{"formula": "La₂CoRhN", "sg": "P4/mmm", "xc": "r²SCAN", "abs(C_Q) for N [MHz]": 0.403, "highest ν_NQR(N) [MHz]": 0.302}
{"formula": "FeSeCl7", "sg": "P1", "xc": "r²SCAN+U+rVV10 shifted to the HSE06 gap", "refractive index n (λ → ∞)": 2.01, "electronic dielectric constant": 4.04, "optical constant n at 589 nm": 2.11, "Δn (long-wavelength limit)": 0.044, "double refraction for 589 nm light": 0.049, "Abbe number": 13}
{"formula": "Ba₂Rh₄InSb₃", "sg": "P4̄m2", "xc": "r²SCAN", "density of states at the Fermi level [per eV per atom]": 0.65}
{"formula": "Sc₃Pt₂Zn₉", "sg": "Immm", "xc": "r²SCAN", "theoretical energy gap including spin-orbit interaction [eV]": 0.00}
{"formula": "B₂S₃", "sg": "R3̄c", "xc": "HSE", "theoretical minimum vertical gap between the valence and conduction bands [eV]": 2.15, "theoretical energy gap including spin-orbit interaction [eV]": 2.11, "expt.": "B2S3 (phase not stated): band gap 3.7 eV"}
{"formula": "Ti₃Sb", "sg": "Pm3̄m", "xc": "r²SCAN", "mean Ti spin moment together with the spin it induces in its surroundings [Bohr magnetons]": 0.69}
{"formula": "Ba₂AuZn₃", "sg": "Fmmm", "xc": "r²SCAN", "K_0 [GPa]": 37}
{"formula": "Eu2SnO4", "sg": "Pbam", "xc": "r²SCAN", "ω_p [eV]": 1.35, "r.m.s. Fermi speed [×10⁵ m/s]": 1.29, "ρλ [×10⁻¹⁶ Ω m²]": 92.6, "ω_p,min [eV]": 1.12, "Drude plasma energy (maximum over directions) [eV]": 1.63, "electrical resistivity times electron mean free path (ρ·λ) for transport along the best axis [×10⁻¹⁶ Ω m²]": 79.1}
{"formula": "Cs3AuO", "sg": "P63/mmc", "xc": "r²SCAN+rVV10", "B/G ratio": 2.94, "compressional wave velocity [km s⁻¹]": 1.92, "v_t [km s⁻¹]": 0.93, "average speed of sound [km s⁻¹]": 1.04, "Debye temp. [K]": 94, "lower limit of lattice thermal conductivity [W/(m K)]": 0.19}
{"formula": "Ta₂Nb₅Fe", "sg": "Pbam", "xc": "r²SCAN", "density of states at the Fermi energy including spin-orbit interaction [per eV per atom]": 0.97, "cohesive energy E_c including the spin-orbit interaction [eV atom⁻¹]": 6.40}
{"formula": "Rb₃CuHg₂Cl₈", "sg": "P3̄m1", "xc": "HSE", "theoretical band gap E_g [eV]": 1.67}
{"formula": "Pb2CrF6", "sg": "P-1", "xc": "r²SCAN+U shifted to the HSE06 gap", "lowest photon energy with direct absorption coefficient α_dir ≥ 1 μm⁻¹ [eV]": 3.91, "theoretical offset of the absorption onset above the band gap [eV]": 0.16, "lowest photon energy with direct absorption coefficient α_dir ≥ 10 μm⁻¹ [eV]": 6.55, "α_direct at λ = 589 nm [per μm]": 0.00, "limiting efficiency of a 0.5-micrometre-thick solar cell based on the direct absorption spectrum [%]": 0.1}
{"formula": "HgMnI₃", "sg": "P1̄", "xc": "r²SCAN+U+rVV10", "ΔE_hull [meV/atom]": 65, "crystal density [g/cm3]": 5.56, "formation energy with SOC [eV atom⁻¹]": -0.547}
{"formula": "La5Sb2", "sg": "C2/c", "xc": "r²SCAN+rVV10", "average net Bader charge per La atom [e]": 0.74, "average net Bader charge per Sb atom [e]": -1.85}
{"formula": "Rb₂Tl₂PtO₆", "sg": "C2/m", "xc": "r²SCAN", "shortest Pt–O distance [Å]": 2.02, "shortest Tl–O distance [Å]": 2.31, "shortest Rb–O distance [Å]": 2.82}
{"formula": "Ti₄Bi₂P", "sg": "I4/mcm", "xc": "r²SCAN", "K_0 [GPa]": 91}
{"formula": "CaAuZn", "sg": "Imm2", "xc": "r²SCAN", "volume-normalized absorption cross section of a small nanosphere in water (400–700 nm) [μm²/μm³]": 20, "volume-normalized absorption cross section of a small nanosphere in water (700–1350 nm) [μm²/μm³]": 6.2}
{"formula": "LaNiZnAl", "sg": "R3m", "xc": "r²SCAN", "abs(C_Q) for Ni [MHz]": 30.9, "highest ν_NQR(Ni) [MHz]": 15.4, "principal component of the electric field gradient at the zinc site [×10²¹ V/m²]": 5.89, "asymmetry parameter of the electric field gradient at Zn": 0.00, "abs(C_Q) for Zn [MHz]": 17.4, "highest ν_NQR(Zn) [MHz]": 5.21}
{"formula": "ZrVO₄", "sg": "I4₁/a", "xc": "r²SCAN+U", "ΔE_hull [meV/atom]": 29, "crystal density [g/cm3]": 5.35}
{"formula": "YSbTe", "sg": "P4/nmm", "xc": "r²SCAN+rVV10", "density of states at the Fermi level [per eV per atom]": 0.17}
{"formula": "(NH₄)₂VOF₄", "sg": "Pna2₁", "xc": "r²SCAN+U+rVV10", "elastic tensor component C11 [GPa]": 50.6, "elastic tensor component C12 [GPa]": 29.1, "elastic tensor component C13 [GPa]": 20.0, "elastic tensor component C22 [GPa]": 63.6, "elastic tensor component C23 [GPa]": 28.7, "elastic tensor component C33 [GPa]": 67.6}
{"formula": "Pt₂SnSb", "sg": "Pmma", "xc": "r²SCAN", "unscreened Drude ħω_p [eV]": 6.16, "lowest bare plasma energy over all polarisations [eV]": 5.82, "lowest plasmon energy [eV]": 15.55, "quasi-static Q_LSPR (−ε_1/ε_2) at 633 nm": 0.69, "α_s (opaque sample) [%]": 32, "luminous transmittance of a 10 nm thick film [%]": 28}
{"formula": "MnAlPa2O8", "sg": "C2/m", "xc": "r²SCAN", "valence-band separation E_v1 − E_v2 within the VBM spin channel [eV]": 0.04}
{"formula": "Cr2Al", "sg": "P-3m1", "xc": "r²SCAN", "remark": "metallic, and in good metals electrons carry most of the heat", "B/G ratio": 1.02, "compressional wave velocity [km s⁻¹]": 6.82, "v_t [km s⁻¹]": 4.45, "average speed of sound [km s⁻¹]": 4.87, "Debye temp. [K]": 610, "lower limit of lattice thermal conductivity [W/(m K)]": 1.5}
{"formula": "orthorhombic GdAlO₃", "xc": "r²SCAN", "B/G ratio": 1.66, "compressional wave velocity [km s⁻¹]": 7.02, "v_t [km s⁻¹]": 4.06, "average speed of sound [km s⁻¹]": 4.51, "Debye temp. [K]": 616, "lower limit of lattice thermal conductivity [W/(m K)]": 1.8, "expt.": "longitudinal speed of sound 6.75 km/s (perovskite structure, polycrystal), transverse speed of sound 4.01 km/s (perovskite structure, polycrystal)"}
{"formula": "Ti5MnIr4", "sg": "P4/mmm", "xc": "r²SCAN", "interband contribution to ε_2 at 0.5 eV": 67, "interband contribution to ε_2 at 0.75 eV": 54, "interband contribution to ε_2 at 1 eV": 31, "interband contribution to ε_2 at 1.25 eV": 27, "interband contribution to ε_2 at 1.5 eV": 28, "interband contribution to ε_2 at 2 eV": 30}
{"formula": "KV₂(P₂O₇)₂", "sg": "P1̄", "xc": "r²SCAN+U", "magnetic moment [Bohr magnetons per atom]": 0.14}
{"formula": "ZnMnTiS4", "sg": "Imma", "xc": "r²SCAN", "formation energy per atom [eV atom⁻¹]": -1.19}
{"formula": "Zr₂NiP", "sg": "P2₁/m", "xc": "r²SCAN", "elastic tensor component C11 [GPa]": 298, "elastic tensor component C12 [GPa]": 105, "elastic tensor component C13 [GPa]": 96.3, "elastic tensor component C22 [GPa]": 279, "elastic tensor component C23 [GPa]": 116, "elastic tensor component C33 [GPa]": 252}
{"formula": "Co₃Pt", "sg": "Pmmm", "xc": "r²SCAN", "electron occupation of the 3d subshell per cobalt atom": 7.7, "occupied Co 3d band centre relative to E_F [eV]": -2.96, "electron occupation of the 5d subshell per platinum atom": 9.0, "occupied Pt 5d band centre relative to E_F [eV]": -3.98}
{"formula": "CaIrIn", "sg": "Pnma", "xc": "r²SCAN", "interband contribution to ε_2 at 3 eV": 11, "interband contribution to ε_2 at 5 eV": 4.9}
{"formula": "CuAsSe", "sg": "Pnma", "xc": "r²SCAN", "elastic tensor component C11 [GPa]": 123, "elastic tensor component C12 [GPa]": 42.4, "elastic tensor component C13 [GPa]": 51.6, "elastic tensor component C22 [GPa]": 93.6, "elastic tensor component C23 [GPa]": 60.1, "elastic tensor component C33 [GPa]": 92.6}